Calculated properties

Calculations on strontium palladium silicide (SrPd4Si) in No. 191 with r²SCAN yield a bulk modulus K of 113 GPa.